Task: estimate the AM05 result for TaV3C4 (Pm-3m).
Answer: density of states within about 0.2 eV of the Fermi energy 0.535 states/eV per atom, shear modulus (VRH average) 230.4 GPa, isotropic Young's modulus in the Voigt–Reuss–Hill (VRH) scheme 560.3 GPa, elastic stiffness constant C11 730.5 GPa, elastic stiffness constant C12 128.2 GPa and elastic stiffness constant C44 192.4 GPa

Q: What does PBEsol give for rock salt CoO (remark: not the ground state; doubtful)?
A: The density of states within about 0.2 eV of the Fermi energy is 1.806 states/eV per atom, the elastic stiffness constant C11 is 231.7 GPa and the elastic stiffness constant C12 is 166.5 GPa.
In the lab, it shows a C11 of 261.23 GPa (single crystal, 298 K) and a C12 of 147 GPa (rock salt, single crystal).

Q: What does r2SCAN give for orthorhombic HfZrTi2Si4 (#47) (6 GPa)?
A: The density of states within about 0.2 eV of the Fermi energy is 0.462 states/eV per atom.

Q: What does PBE give for tetragonal Cu2NF (#115)?
A: The density of states within about 0.2 eV of the Fermi energy is 0.309 states/eV per atom and the Fermi-surface average of v_F is 3.676 10⁵ m/s.

Task: estimate the PBE result for CoCuInSb (Pmn21) (+2.4% biaxial strain in the (001) plane, other dimensions held).
Answer: density of states within about 0.2 eV of the Fermi energy 0.678 states/eV per atom, energy relative to the unstrained structure 13.56 meV per atom and direction-averaged in-plane stress σ_ip (positive for tension) 4.668 GPa

Q: What does PBE give for tetragonal CeMo2CSi2 (#123) (remark: doubtful)?
A: The density of states within about 0.2 eV of the Fermi energy is 0.806 states/eV per atom.

Q: What does PBE give for rhombohedral TiNbCN (#160) ([1-100], [0001] shear strain component = +1.12%)?
A: The density of states within about 0.2 eV of the Fermi energy is 0.355 states/eV per atom, the energy relative to the unstrained structure is 0.797 meV per atom and the tangential stress is 2.164 GPa.

Q: What does LDA give for tetragonal IrCu (#123) (in the AlCu lattice)?
A: The density of states within about 0.2 eV of the Fermi energy is 1.622 states/eV per atom, the Fermi-surface average of v_F is 3.279 10⁵ m/s and the maximum local spin moment is 0.000 μB.

Q: What does r²SCAN+D3(BJ) give for CaCdSn (P-62m)?
A: The density of states within about 0.2 eV of the Fermi energy is 0.094 states/eV per atom.

Task: estimate the LDA result for hcp Mg (uniaxial strain ε = +2.25% along [11-20]).
Answer: density of states within about 0.2 eV of the Fermi energy 0.406 states/eV per atom and σ (uniaxial, tension positive) 0.364 GPa

Task: estimate the rVV10 result for hexagonal NbWS4 (#187) (in the NbWSe4 lattice).
Answer: density of states within about 0.2 eV of the Fermi energy 0.521 states/eV per atom

Task: estimate the LAK result for hexagonal Li (#194).
Answer: density of states within about 0.2 eV of the Fermi energy 0.417 states/eV per atom and Fermi-surface average of v_F 8.580 10⁵ m/s

Q: What does PBE give for tetragonal Sr5Hg4Al (#123)?
A: The density of states within about 0.2 eV of the Fermi energy is 0.623 states/eV per atom.

Q: What does PBE give for trigonal TiNbS3Te (#156)?
A: The density of states within about 0.2 eV of the Fermi energy is 0.723 states/eV per atom.

Q: What does AM05 give for cubic Zn3AsSb (#221) (remark: doubtful)?
A: The density of states within about 0.2 eV of the Fermi energy is 0.903 states/eV per atom.

Q: What does RPBE give for cubic perovskite SrCoO3 (Pm-3m) (-0.5% biaxial strain in the (001) plane)?
A: The density of states within about 0.2 eV of the Fermi energy is 0.693 states/eV per atom, the spin polarisation in the vicinity of the Fermi level is -75.57 % and the maximum local spin moment is 1.753 μB.
When unstrained SrCoO3 (cubic perovskite, Pm-3m) is measured, the ordered moment is 2.1 μB (polycrystal, for Co, electrochemical synthesis).

Q: What does GFN1-xTB (tight binding) give for trigonal TiS2 (#164) (remark: doubtful: it relaxed to a cell whose proportions differ from the given one's by over 8%)?
A: The density of states within about 0.2 eV of the Fermi energy is 0.349 states/eV per atom and the Fermi-surface average of v_F is 0.997 10⁵ m/s.

Q: What does PBEsol give for bcc Fe (Im-3m) (-2.4% uniaxial strain along [001])?
A: The density of states within about 0.2 eV of the Fermi energy is 0.956 states/eV per atom, the Fermi-surface average of v_F is 4.174 10⁵ m/s, the spin polarisation in the vicinity of the Fermi level is 43.44 %, the maximum local spin moment is 2.074 μB, the energy relative to the unstrained structure is 5.069 meV per atom and the σ (uniaxial, tension positive) is -5.869 GPa.
When unstrained Fe (bcc, Im-3m) is measured, the ordered moment is 2.22 μB (for Fe, polarised neutron diffraction).

Task: estimate the PW91 result for rhombohedral PbSiBi2 (#160).
Answer: density of states within about 0.2 eV of the Fermi energy 0.417 states/eV per atom

Task: estimate the LDA result for orthorhombic NiCu3 (#65) ((100) in-plane biaxial strain of +2.4%).
Answer: density of states within about 0.2 eV of the Fermi energy 0.489 states/eV per atom and Fermi-surface average of v_F 5.128 10⁵ m/s

Task: estimate the MS2 result for tetragonal AgCuAu (#107) (in the AgCuIn lattice).
Answer: density of states within about 0.2 eV of the Fermi energy 0.302 states/eV per atom and Fermi-surface average of v_F 10.64 10⁵ m/s

Q: What does PBE give for orthorhombic NbOTe (#31) (20 GPa)?
A: The density of states within about 0.2 eV of the Fermi energy is 0.529 states/eV per atom.

Task: estimate the r2SCAN result for hexagonal TlNbSe2Te2 (#187).
Answer: density of states within about 0.2 eV of the Fermi energy 1.088 states/eV per atom

Task: estimate the AM05 result for orthorhombic Ni3Ag3Sn2 (#38) ((001) in-plane biaxial strain of -2%).
Answer: density of states within about 0.2 eV of the Fermi energy 0.588 states/eV per atom

Task: estimate the r2SCAN result for cubic In4P3N (#215) (remark: doubtful).
Answer: density of states within about 0.2 eV of the Fermi energy 0.014 states/eV per atom

Task: estimate the SCAN result for monoclinic ordered Hf0.8Ti0.2N (#12) ([010], [001] shear strain component = +3%).
Answer: density of states within about 0.2 eV of the Fermi energy 0.342 states/eV per atom, energy relative to the unstrained structure 6.513 meV per atom and tangential stress 6.205 GPa

Q: What does PBE+D3(BJ) give for cubic S (#221)?
A: The density of states within about 0.2 eV of the Fermi energy is 0.445 states/eV per atom.

Q: What does PBE give for orthorhombic LiNb2O5 (#65)?
A: The density of states within about 0.2 eV of the Fermi energy is 0.206 states/eV per atom.

Task: estimate the SCAN result for Fe2CoNi (I-4m2).
Answer: density of states within about 0.2 eV of the Fermi energy 0.663 states/eV per atom, Fermi-surface average of v_F 3.668 10⁵ m/s, spin polarisation in the vicinity of the Fermi level -60.29 % and maximum local spin moment 2.828 μB

Task: estimate the rev-vdW-DF2 result for TaWN2 (P-6m2) (on the lattice of TaNbN2).
Answer: density of states within about 0.2 eV of the Fermi energy 0.446 states/eV per atom and Fermi-surface average of v_F 5.198 10⁵ m/s

Task: estimate the LDA result for rock salt LaS (#225).
Answer: density of states within about 0.2 eV of the Fermi energy 0.466 states/eV per atom, Fermi-surface average of v_F 8.603 10⁵ m/s, shear modulus (VRH average) 41.21 GPa, isotropic Young's modulus in the Voigt–Reuss–Hill (VRH) scheme 108.3 GPa, elastic stiffness constant C11 235.7 GPa and elastic stiffness constant C12 27.37 GPa

Task: estimate the LDA result for rhombohedral RhCu (#166) (12 GPa).
Answer: density of states within about 0.2 eV of the Fermi energy 1.149 states/eV per atom, Fermi-surface average of v_F 3.888 10⁵ m/s and enthalpy difference with respect to the Cmmm structure -108.1 meV per atom